r2SCAN+rVV10 predicts that the band of the Si-O stretch of O bonded to Ru and Si (mixed with the Si-O stretch of OH bonded to Si; one mode per cell) at the reacting site after the step O-Ru(C5H5)* + HCOOH → O-Ru(O2CH)* + CpH (earlier: RuCp2 binds at O-H and loses Cp as CpH) on low-cristobalite SiO2(101) (single-silanol coverage: 4.9 nm⁻²) (simulation cell of 1.6 nm²) (remark: not checked against measurements; the product may have lower forms) has an infrared intensity (per cell, field normal to the surface) of 300 km/mol.